{"compound": "CaNiZnP2", "space_group": "I-4m2, No. 119", "system": "point defect Pt_Ni, 1-in-5 replacement", "method": "PBEsol", "substitution energy [eV]": -0.08}
{"compound": "ordered LiMg0.75Cd0.25", "space_group": "R-3m, No. 166", "system": "point defect Zn_Mg (8-fold site), 1-in-12 replacement", "method": "LDA", "substitution energy [eV]": -0.09}
{"compound": "ordered Mg0.75Zn0.25S", "space_group": "Pm-3m, No. 221", "system": "point defect Ag_Zn, 1-in-4 replacement", "method": "WC", "substitution energy [eV]": 1.36}
{"compound": "HfMo2", "space_group": "Fd-3m, No. 227", "system": "point defect Zr_Hf, 1-in-8 replacement", "method": "PBEsol", "substitution energy [eV]": 0.08}
{"compound": "LaHg", "space_group": "P4/mmm, No. 123", "system": "point defect Al_Hg, +3% biaxial strain in the (001) plane, 1/16 doping", "method": "PET-OMAD-S (machine-learned potential)", "substitution energy [eV]": 0.52}
{"compound": "Ba2SrPt3Sb3", "space_group": "R32, No. 155", "system": "point defect Sn_Sb, 1-in-12 replacement", "method": "PBEsol", "substitution energy [eV]": 0.53}
{"compound": "HgZn2S3", "space_group": "P3m1, No. 156", "system": "point defect P_S (site 5 of 6), 1-in-18 replacement", "method": "PBEsol", "substitution energy [eV]": 1.41}
{"compound": "ordered RuGe0.25Si0.75", "space_group": "R3, No. 146", "system": "point defect As_Ge, 1-in-4 replacement", "method": "revTPSS", "remark": "doubtful: it includes the strain energy of another functional's geometry", "substitution energy [eV]": 0.64}
{"compound": "Y2Ni2SiTe", "space_group": "R3m", "system": "La substituting for Y (site 1 of 2), 1 in 8", "method": "rev-vdW-DF2", "substitution energy [eV]": 0.50}
{"compound": "NbSnS3Se", "space_group": "Cm, No. 8", "system": "point defect Sb_S (site 5 of 6), 1-in-18 replacement", "method": "rVV10", "substitution energy [eV]": 0.93}
{"compound": "WS3 (tungsten trisulphide)", "space_group": "Pm-3m, No. 221", "system": "point defect Mo_W, 1-in-8 replacement", "method": "r2SCAN", "substitution energy [eV]": 0.09}
{"compound": "cubic indium(III) nitride", "system": "point defect C_N, 1-in-16 replacement", "method": "vdW-DF-C09", "remark": "doubtful: it includes the strain energy of another functional's geometry", "substitution energy [eV]": 3.42}
{"compound": "Mo3ReS8", "space_group": "Pmm2", "system": "I substituting for S (site 1 of 4), 1 in 16", "method": "r²SCAN+rVV10", "remark": "doubtful: it includes the strain energy of another functional's geometry", "substitution energy [eV]": 1.51}
{"compound": "Bi2Sb2As2Se2Te7", "system": "I substituting for Se (6-fold site) in a sheet, 1 in 4", "method": "PET-OMat-S (machine-learned potential)", "substitution energy [eV]": 0.11}
{"compound": "HfSiC2", "space_group": "Cmc2_1, No. 36", "system": "point defect Ga_Si, at a (10-10) biaxial strain of +1.5% (ordered structure's axes), site fraction 1/8", "method": "r2SCAN", "remark": "doubtful: it includes the strain energy of another functional's geometry", "substitution energy [eV]": 1.64}
{"compound": "CuInSTe", "space_group": "R3m", "system": "Pt substituting for Cu, 1 in 7", "method": "PBEsol", "substitution energy [eV]": 0.51}
{"compound": "Cd2Zn2S3Se", "space_group": "P3m1", "system": "N substituting for S (site 2 of 3), 1 in 12", "method": "r2SCAN", "substitution energy [eV]": 3.74}
{"compound": "CdZnSeTe", "space_group": "R3m, No. 160", "system": "point defect Ag_Zn, 1-in-7 replacement", "method": "PBEsol", "substitution energy [eV]": 1.40}
{"compound": "ordered W0.5Mo0.5Se2", "space_group": "P-6m2, No. 187", "system": "point defect Bi_Mo, 1-in-4 replacement", "method": "LDA", "remark": "doubtful: it includes the strain energy of another functional's geometry", "substitution energy [eV]": 5.42}
{"compound": "Al2NP", "space_group": "R3m, No. 160", "system": "point defect Si_P, 1-in-7 replacement", "method": "PET-OMAD-S (machine-learned potential)", "substitution energy [eV]": 2.11}
{"compound": "TiVSi4", "space_group": "P21/m", "system": "Cr substituting for V, 1 in 4", "method": "LDA", "remark": "doubtful: it includes the strain energy of another functional's geometry", "substitution energy [eV]": 0.90}
{"compound": "In5N2P3", "space_group": "Cm", "system": "Ru substituting for In (site 4 of 5), 1 in 15", "method": "r2SCAN", "substitution energy [eV]": 0.34}
{"compound": "GaAl3PAs3", "space_group": "R3m, No. 160", "system": "point defect Si_Ga, 1-in-4 replacement", "method": "LDA", "remark": "doubtful: it includes the strain energy of another functional's geometry", "substitution energy [eV]": 1.28}
{"compound": "W2MoSi6", "space_group": "C222", "system": "V substituting for Mo, 1 in 4", "method": "PBE", "remark": "doubtful: it includes the strain energy of another functional's geometry", "substitution energy [eV]": -0.29}
{"compound": "GaVC2", "space_group": "P3m1, No. 156", "system": "point defect Hg_Ga (4-fold site), 1-in-8 replacement", "method": "PW91", "remark": "doubtful: it includes the strain energy of another functional's geometry", "substitution energy [eV]": 1.67}
{"compound": "In4PAs2Sb", "space_group": "P3m1, No. 156", "system": "point defect Sn_P, 1-in-4 replacement", "method": "LAK", "remark": "doubtful: it includes the strain energy of another functional's geometry", "substitution energy [eV]": 1.40}
{"compound": "WMo3S6Se2", "space_group": "Pmm2", "system": "Bi substituting for Se, 1 in 4", "method": "LDA", "remark": "doubtful: it includes the strain energy of another functional's geometry", "substitution energy [eV]": 2.17}
{"compound": "cubic Laves phase yttrium dialuminide", "system": "point defect Pb_Al, 1-in-16 replacement", "method": "MACE-MPA-0 (machine-learned potential)", "substitution energy [eV]": 1.08}
{"compound": "galena (PbS)", "space_group": "Fm-3m", "system": "Se substituting for S, 1 in 16", "method": "PET-OMat-S (machine-learned potential)", "substitution energy [eV]": 0.03}
{"compound": "Rh6B2Sn5", "space_group": "P-62m", "system": "C substituting for B (site 1 of 2), 1 in 4", "method": "PBEsol", "substitution energy [eV]": 1.65}
{"compound": "YSc2N3", "space_group": "C2/m, No. 12", "system": "point defect O_N (site 2 of 2), 1-in-15 replacement", "method": "r2SCAN", "remark": "doubtful: it includes the strain energy of another functional's geometry", "substitution energy [eV]": -3.21}
{"compound": "InTe (indium monotelluride)", "space_group": "I4/mcm, No. 140", "system": "point defect Br_Te, +1% biaxial strain in the (001) plane, 1/16 doping", "method": "PBEsol", "remark": "doubtful", "substitution energy [eV]": -0.15}